Simulation summary

Compound  Space group  Case  Functional  Remark  Average DOS within approximately ±0.2 eV of the Fermi level [states/eV per atom]
CuTiZr(100) surface  P4/nmm  slab thickness = 4.6 Å  DFT (LDA)  -  1.458
L12 Pt3Sn  Pm-3m  (111) surface, 9.3 Å film  DFT-PBEsol  -  0.824
Ba2Zn2SiSn  P-6m2  -  HISS  -  0.171
BaGa  P63/mmc  (11-20) surface, 16.8 Å film  DFT (r2SCAN)  doubtful  1.050